Within r2SCAN on HSE06 geometries, Fe on Ga's site next to In on Ga's site in wurtzite GaN (P63mc) (charge +1, spin 2, about Cs symmetry) is found to have an integrated spin density summed over all Fe sites of 3.55 electrons, an integrated spin density summed over all Ga sites of 0.14 electrons, an integrated spin density summed over all In sites of 0.01 electrons and an integrated spin density summed over all N sites of 0.30 electrons.
The Fe_{Ga}–S_{O} center in β-Ga2O3 (C2/m) (charge +2, spin 5/2, on the O site with 3 Ga at a mean 1.91 Å and the Ga site with 6 O at a mean 2.00 Å, about C1 symmetry) was studied in PBEsol on HSE06 geometries, where its integrated spin density summed over all Fe sites equals 3.96 electrons, its integrated spin density summed over all Ga sites equals 0.07 electrons, its integrated spin density summed over all O sites equals 0.89 electrons and its integrated spin density summed over all S sites equals 0.09 electrons.